First-principles data

tetragonal (P42/nmc) Hf0.75Zr0.25O2 with Sc on 12.5% of the cation sites and compensating vacancies on 3.12% of the O sites, stress-free, one quasi-random Hf21Zr7Sc4O62 cell / PBEsol (remark: not checked against measurements) / pseudocubic short-axis length: 5.056 Å / intermediate pseudocubic lattice parameter: 5.058 Å / long-axis lattice parameter of the pseudocubic cell: 5.113 Å
Si–O bond cleavage in Si(OSiH3)F2-OSiH3 (a cluster model of SiO2) by H3PO4 in aqueous solution, 4 further explicit waters, etchant at 1 mol/L, associative path / B3LYP-D4/C-PCM (remark: this method missed its lab check) / ΔG at 25 °C from the lower to the upper of the two points defining the ωB97M-V barrier: 52.1 kJ mol⁻¹
clean monoclinic HfO2(-111) surface, band of the symmetric Hf-O stretch of O bonded to two Hf (one mode per cell) at the reacting site after the step HfCl3* → HfCl2* + Cl* (earlier: HfCl4 dissociates at its bond to Cl), 1.3 nm² cell / r2SCAN+rVV10 (remark: not checked against measurements; the product may have lower forms) / IR intensity per cell with the field normal to the surface: 14 km/mol
SiO2(101) (α-cristobalite, 4.9 OCH3 nm⁻²), surface O atom (bonded to Si, and to Si of the adsorbate; 0.8 Å below the adsorbate-free surface's top heavy atom) beside reacted SiCl4 (split into Cl3Si (on O) and CH3Cl (with CH3 from the slab, with no bond to the surface)), coverage 0.61 per nm² / r2SCAN ΔSCF on r2SCAN+rVV10 geometries (remark: its lab check passed, but had no case like this; other products may be lower) / O 1s BE (vs. E_vac of the adsorbate-free surface, one-point calibration to experiment): 537.43 eV / XPS chemical shift of O 1s from the substrate component: 0.58 eV / O 1s initial-state shift vs. the substrate line: 0.57 eV / ΔBE_final(O 1s) vs. substrate peak: 0.01 eV
gaseous GaMe2(iBu), name: isobutyldimethylgallium / binary-encounter-Bethe (BEB) theory on G0W0 levels//ωB97X-D3(BJ) (remark: not checked against measurements) / electron kinetic energy at the ionisation cross-section peak (E_peak): 72 eV
bond scission in SiI3N(CH3)2* yielding SiI2N(CH3)2* + I* on Si-terminated HfSi(210) (axes chosen so that b < c < a) / optB88-vdW//rev-vdW-DF2 (remark: the same calculation in rev-vdW-DF2 missed its lab check; an adsorbate has partly split; it probably has a faster way to split; further bonds break past the saddle) / reaction barrier measured from the adsorbed reactant: 0.11 eV
NiCl2* → NiCl* + Cl* on the Ni/Si-terminated NiSi(010) surface (lattice parameters b < a < c) / harmonic transition-state theory on RPBE//rev-vdW-DF2 (remark: the saddle has no imaginary mode on a rigid slab; it probably has a faster way to split) / log10 of the forward rate constant in s⁻¹ at 200 °C: 12.0 / log10 of the forward rate constant in s⁻¹ at 300 °C: 12.1 / log10 of the forward rate constant in s⁻¹ at 400 °C: 12.1 / log10 k_b (s⁻¹ per site, unit coverages) at 300 °C: 7.6 / log₁₀ of the surface reaction probability per collision from the gas phase at 300 °C: 0.0
gaseous Ni(OH)(hfac), name: (hexafluoroacetylacetonato)(hydroxo)nickel / B2GP-PLYP-D3(BJ)//ωB97X-D3(BJ) (remark: not checked against measurements; a ground state's spin is unsure) / adiabatic ionisation potential (AIP): 9.90 eV
the reaction NiCl2* + Al* → AlCl* + NiCl* on Al-terminated Ni2Al3(10-11) / r2SCAN+rVV10//rev-vdW-DF2 (remark: the same calculation in rev-vdW-DF2 missed its lab check; the saddle is only one stage's, and another may be higher; DFT didn't follow the whole path) / activation energy relative to the separately adsorbed reactants: 0.93 eV
amorphous In-Ga oxide (In:Ga = 1:5), O atom (bonded to 3 Ga; 2.90 Å from the defect) at an O vacancy with one H 2.2 Å away (charge -1; as H on metal; the missing O was bonded to 3 Ga; the metals nearest to the vacant site are Ga at 1.5 Å, Ga at 1.6 Å, Ga at 2.2 Å, In at 3.2 Å and Ga at 3.4 Å) / HSE06 on r2SCAN geometries (remark: such values missed their lab check; a learned potential made the glass; metals trap two of the electrons, and in HSE06 such forms are almost never as stable as charge +1) / NQCC C_Q for ¹⁷O: 6.28 MHz
the aqueous cleavage of the Si-N bond of SiF3-N(SiH3)2 (a cluster model of silicon nitride) by F⁻, 2 further explicit waters, etchant at 1 mol/L, associative path / LC-ωPBE-D3(BJ)/SMD//B3LYP-D4 (remark: this method missed its lab check) / G_rel of the 1st intermediate (adduct, T = 25 °C, referenced to separated reactants): -39.3 kJ mol⁻¹ / Gibbs energy at 25 °C of the second transition state, where the silicon–oxygen bond forms, referenced to infinitely separated reactants: -12.3 kJ mol⁻¹ / second-intermediate free energy referenced to the free reactants (adduct, 25 °C): -22.3 kJ mol⁻¹ / G_rel of the 3rd TS (2 H transfers, T = 25 °C, separated reactants as reference): 11.0 kJ mol⁻¹ / Gibbs free energy change for forming the third intermediate (adduct) from the isolated reactants at 25 °C: -44.8 kJ mol⁻¹ / fourth transition-state free energy with respect to infinitely separated reactants (silicon–nitrogen bond cleavage, 25 °C): -36.8 kJ mol⁻¹
polar o-Hf0.5Zr0.5O2 co-doped on the cation sublattice with Mg (3.12%) and Ta (6.25%), stress-free, one quasi-random Zr15Hf14Ta2MgO64 cell, uniform polarization reversal with oxygen crossing the cation planes, through Pbcm / PBEsol (remark: not checked against measurements) / transition-state energy for polarization switching, relative to the initial polar state: 147.7 meV per formula unit / energy of the switched state referenced to the as-built state, dopants staying on the same sites: -1.3 meV per formula unit / half the switched polarization along c: 67.7 μC/cm²
SiH3CH3 on the CH3-modified NiSi2(111) slab (silicon termination, initial CH3 surface density 5.2 per nm²), 1.15 nm² cell / r2SCAN+rVV10//rev-vdW-DF2 (remark: the same calculation in rev-vdW-DF2 missed its lab check on clean surfaces) / energy of adsorption (negative = exothermic): -0.30 eV / E_ads − E_ads(clean surface), positive if weaker: -0.02 eV
hexagonal NbSi2 (niobium disilicide) (space group P6_222, hexagonal), substitutional gallium on the niobium site / optB86b-vdW on r2SCAN geometries (remark: not checked against measurements) / defect formation energy of dissolved Ga, chemical potentials fixed by bulk Ga and bulk Nb: 4.08 eV
β-Si3N4(0001) with 6.0 NH2 and 6.0 NH per nm², band of the Si-N stretch of NH2 bonded to Si (one mode per cell) at the reacting site after the step N-H* + SiMe3Cl → N-SiMe2Cl* + CH4, 1.5 nm² cell / PBEsol (remark: not checked against measurements; the product may have lower forms; rough, from few k-points) / I_IR per cell (in-plane, x + y): 150 km/mol
antipolar Pbca-ZrO2 with 6.25% of the host cations replaced by gallium and 1.56% of the oxygen sites left vacant to compensate, clamped to the polar phase's (001) plane at +2% biaxial strain, in its own lowest orientation, one quasi-random Zr30Ga2O63 cell / HSE06 on r2SCAN+rVV10 geometries (remark: not checked against measurements) / energy referenced to the polar Pca21 film: 14.5 meV per formula unit
Ag/Cu(110) (single adatom, 1.5% biaxial compression) / RPBE (remark: not checked against measurements) / ΔE_hop, easy direction: 0.238 eV / surface migration energy by the hopping mechanism, second easiest direction: 0.718 eV / exchange-mechanism migration barrier of the adatom at the surface: 0.348 eV
Al (space group Fm-3m), I trapped at a vacancy, I next to 12 Al / r2SCAN (remark: rough, from a coarse k-mesh) / defect relaxation volume: 14.6 Å³
Ir(111), with a quarter layer of O in fcc hollows (2×2), Ga atom (bonded to 3 Cl, and to O of the surface) of intact adsorbed GaCl3, coverage 0.98 per nm² / PBEsol ΔSCF on r2SCAN+rVV10 geometries (remark: its lab check passed, but had no case like this; its calibration, in a metal, may not carry over; at best metastable, as a reacted form is lower) / Ga 2p3/2 BE (vs. E_F, one-point calibration to experiment): 1117.45 eV
bare W(110) surface, one impact of a neutral 35 eV Ar atom, incident along the normal, aimed at a point 0.1 Å from the middle of the widest gap between the top atoms, on a line that passes 1.57 Å from W at the top and 1.73 Å from W at the top, slab at 0 K, depths below the host's highest atom, negative above it / r2SCAN molecular dynamics (remark: one trajectory, not a mean) / ΔPE at 1 fs: -0.02 eV / ΔPE at 6 fs: 0.05 eV / ΔPE at 11 fs: 0.49 eV / ΔPE at 16.1 fs: 1.89 eV / ΔPE at 21.3 fs: 5.66 eV / ΔPE at 27.2 fs: 16.16 eV
hexagonal boron nitride, carbon-hydrogen pair (C_N–H_i), at the measured lattice, charge -1, spin 1/2, about C3v symmetry, nucleus: N with 3 B at 1.43 to 1.45 Å, 3.02 Å from the atom with the most spin, mean of 6 alike / HSE06 (remark: this charge is never the stable one) / ¹⁴N principal hyperfine coupling constant (smallest in magnitude): -0.95 MHz / ¹⁴N A-tensor eigenvalue of intermediate magnitude: -1.17 MHz / principal ¹⁴N hyperfine coupling constant of largest magnitude: -1.33 MHz / core-polarization correction to the ¹⁴N Fermi-contact hyperfine coupling: 0.23 MHz
a-InZnO (In:Zn = 1:5), O atom (bonded to 4 Zn; 2.71 Å from the defect) at interstitial H (charge +1; as a hydroxyl; nearest metals Zn at 2.2 Å, Zn at 2.3 Å, Zn at 2.5 Å, Zn at 2.8 Å and Zn at 2.9 Å) / LAK on r2SCAN geometries (remark: such values missed their lab check; a learned potential made the glass) / NQCC C_Q for ¹⁷O: -1.91 MHz
diamond cubic silicon, gold-nitrogen pair (Au_Si–N_Si), net spin 1 μB at charge +1 and 2 μB at charge 0 / HSE06 (remark: the spin is unsure; such values missed their lab check) / ΔE_rel at q = +1, initial geometry q = 0: 0.11 eV / Huang-Rhys parameter for charge state +1, from the relaxed geometry of charge state 0: 6.0 / effective phonon energy at charge +1, +1/0 configuration coordinate: 19 meV / ΔE_rel at q = 0, initial geometry q = +1: 0.12 eV / Huang-Rhys parameter for charge state 0, from the relaxed geometry of charge state +1: 6.2 / effective phonon energy at charge 0, +1/0 configuration coordinate: 19 meV
amorphous indium gallium zinc oxide with an atomic ratio of In:Ga:Zn = 2:3:1, O atom (bonded to 2 Ga and 1 Zn; 1.89 Å from the defect) at interstitial H (charge +1; as a hydroxyl; nearest metals Ga at 2.4 Å, In at 2.5 Å, Ga at 2.5 Å, Ga at 2.8 Å and Ga at 3.0 Å) / r2SCAN (remark: such values missed their lab check; a learned potential made the glass; includes a lasting rearrangement of the glass) / NQCC C_Q for ¹⁷O: 4.11 MHz / electric-field-gradient (EFG) asymmetry η: 0.72
bare (110) surface of NiAl, ordered monolayer of the carboxylic acid C12H24O2 (R-COOH → RCOO* + ½ H2, R = undecyl), 4.33 molecules per nm², 1 per cell / r2SCAN+rVV10 on rev-vdW-DF2 geometries (remark: this kind of calculation missed its lab check; such changes were mostly too negative) / work function change upon coating: -1.90 eV
Re6/Ag(111), lowest form found, unreacted with the surface / RPBE (remark: the same calculation in r2SCAN+rVV10 missed its lab check; rests on an intact structure that is metastable against reacting with the surface) / E_detach (one atom to an isolated adatom): 4.78 eV
Ir in place of one Si atom in the top plane of the Si-terminated TaSi2(10-12) surface, Ir relaxes off the site / r2SCAN+rVV10 on rescaled rev-vdW-DF2 geometries (remark: the same calculation in rev-vdW-DF2 missed its lab check on pure metals) / formation energy of substitutional Ir on the Si site (referenced to the elemental solids): 1.51 eV / segregation energy E_seg with respect to the same type of site at a depth of 4.2 Å (negative if this site is favoured): 0.17 eV
Y-doped rutile TiO2 with 1 Y replacing Ti and 1 interstitial Li per 16 formula units, lowest arrangement found, stress-free, space group P1, the ideal rutile cell's axes a ≤ b / PBEsol on r2SCAN+rVV10 geometries (remark: this method missed its lab check; the rutile cell can't hold a distortion that may lower it) / electronic contribution to the permittivity along a: 6.70 / electronic dielectric constant ε_∞ along b: 6.73 / optical permittivity ε_∞ along c: 7.98
interstitial O in the near-interface region of the Al2O3/GaN(0001) system, 0.1 Å into the amorphous Al2O3 from interface 2, the N face, (000-1), of GaN against Al2O3, bonded to 3 Al at charge 0, bonded to 3 Al at charge -2 / HSE06 (remark: one site in one model; the defect moves or rebonds away from this site) / net spin magnetic moment in charge state 0: 0.00 Bohr magnetons / shortest bond distance from the O atom, to a neighbouring Al, charge state 0: 1.769 Å / intrinsic atomic orbital (IAO) partial charge of O in charge state 0: -0.87 e
O vacancy in amorphous In–Zn–O with a cation ratio In:Zn of 1:2, 156-atom sample no. 6 / HSE06 (relaxed in HSE06) + transition-state theory with r2SCAN prefactors (remark: a learned potential made the glass; not checked against measurements) / log10 of the diffusion pre-exponential factor D_0 in cm²/s, charge state +2, 100 to 400 °C: -0.8
Mo(C6H6)(CO)3* dissociation into Mo(CO)3* and C6H6* on Mo(110) with 9.1 preadsorbed NH per nm², 1.75 nm² cell / optB88-vdW//rev-vdW-DF2 (remark: the same calculation in rev-vdW-DF2 missed its lab check on clean surfaces' barriers; counts from the reactant's rearranged layer; the top may be too high, as its layer is in a higher form than the reactant's; only an estimate, as no saddle converged; the clean surface's value is doubtful) / transition-state energy relative to that on the clean surface, both referenced to the gas phase: 2.62 eV
α-gallium nitride, fluorine-scandium pair (F_N–Sc_Ga), charge 0, atom: Sc with 3 N at 2.04 to 2.09 Å and 1 F at 2.05 Å, part of the defect / r2SCAN / ground-state Bader charge of Sc: 1.87 e